Simulation summary

Formula  Space group  Case  Theory  Remark  Surface energy γ [J/m²]
CrRu5Al4  P4/mmm  (110) surface, 6.3 Å film  SevenNet-l3i5 (machine-learned potential)  -  2.4
Ba4AsP  P4/mmm  (101) facet, film thickness 17.6 Å  HSE06  doubtful: it includes the strain energy of another functional's geometry  0.3
TlI3  Pnma  (010) surface, 12.4 Å film  HSE06  -  0.0
AuInBi  P6_3mc  (11-20) facet, film thickness 9.0 Å  r2SCAN+SOC  doubtful: it includes the strain energy of another functional's geometry  0.3
Fe3Co2Pt4  C2/m  (100) facet, film thickness 7.9 Å  EAM (force field)  -  2.7
Ti3InN  C2/m  (100) facet, film thickness 8.9 Å  HSE06  doubtful: it includes the strain energy of another functional's geometry  1.7
Mg2Pd4AuBi  R-3m  (11-20) facet, film thickness 4.5 Å  r2SCAN  -  1.0
V4GaS8  F-43m  (001) facet, film thickness 9.5 Å  r2SCAN+rVV10  doubtful: it includes the strain energy of another functional's geometry  0.5
SrPdZnGa2  I-4m2  (100) facet, film thickness 4.4 Å  r2SCAN  -  0.9
CsMgInAs2  C2/m  (010) facet, film thickness 6.6 Å  PET-MAD-S 1.6 (machine-learned potential)  -  0.6
SrAgBi  Pnma  (010) facet, film thickness 9.9 Å  MACE-MPA-0 (machine-learned potential)  -  0.5
Cu2GeS3  Fdd2  (010) facet, film thickness 11.2 Å  PBEsol  -  0.5